First-principles data

Q: What does r2SCAN give for Ta2HfGe2 [P4/mbm]?
A: The density of states N(E) averaged over approximately EF ± 0.4 eV is 0.300 states/eV per atom.

Q: What does LDA (VWN) give for Ni4Cu4Ru [I4/mmm]?
A: The computed VBM–CBM gap is 0.00 eV.

Q: What does GAM give for the point defect As_Te (site 3 of 3) in a sheet of ordered Sb2S0.5Te2.5 (1 out of 10) (remark: doubtful)?
A: The net spin magnetic moment per cell is 0.997 μB.

Task: estimate the LDA result for a neutral C interstitial in Ti2AlSn [P4/mmm] (32-atom cell).
Answer: density of states N(E) averaged over approximately EF ± 0.4 eV 0.763 states/eV per atom

Q: What does HSE06 give for a nanosheet of PtSnTiSe6 [P312] (4 monolayers)?
A: The computed smallest valence-to-conduction band gap at the same k-point is 1.288 eV.

Task: estimate the HSEsol result for a (100)-oriented Al4Ag2Ni surface [I4mm] (thickness t = 4.3 Å).
Answer: computed VBM–CBM gap 0.00 eV

Q: What does MACE-MPA-0 (machine-learned potential) give for perovskite lanthanum lutetium oxide?
A: The formation energy per atom is -3.74 eV atom⁻¹.

Q: What does PBEsol give for Ni5RuTa2 [Cmmm]?
A: The formation energy per atom is -0.36 eV atom⁻¹.

Q: What does r2SCAN give for LaYNi2O5 [Pm]?
A: The θD from the mean sound velocity is 449.8 K.

Task: estimate the r2SCAN result for a neutral Pd-on-Zn antisite in Sr2PdZn [R3m] (28-atom cell, from the pure elements).
Answer: defect formation enthalpy ΔHf -0.39 eV

Task: estimate the TM result for the (100) surface of Hf3Zr2Mn [Cmmm] (4.9 Å film) (remark: doubtful: it includes the strain energy of another functional's geometry).
Answer: surface energy 1.87 J/m^2

Task: estimate the r2SCAN result for the point defect P_Sb in Au3Lu3Sb4 [I-43d] (1 out of 16).
Answer: substitutional energy 0.23 eV